Compound	Symmetry	System	Method	Result
monoclinic Ba2In2O5	P2_1/c, monoclinic	-	DFT (r2SCAN)	magnetic moment per atom 0.0 Bohr magnetons per atom
orthorhombic Hg2BeTe3	Cmc2_1, orthorhombic	(110) facet	r2SCAN+rVV10	specific surface energy 0.3 J m-2